Computed values

Task: estimate the PBEsol result for the Sc2SiTe(10-10) surface [#166] (film thickness 6.8 Å).
Answer: surface energy 0.95 J/m²